Formula & Space group & Method & Largest atomic moment [μB] & Magnetisation [T] & Size of the spin polarisation at Fermi level [%] & Lead of parallel spins over the best other order [meV per magnetic atom] \\
\hline
MgFe4Al8 & I4/mmm & r²SCAN & 2.00 & 0.47 & 29 & 7 \\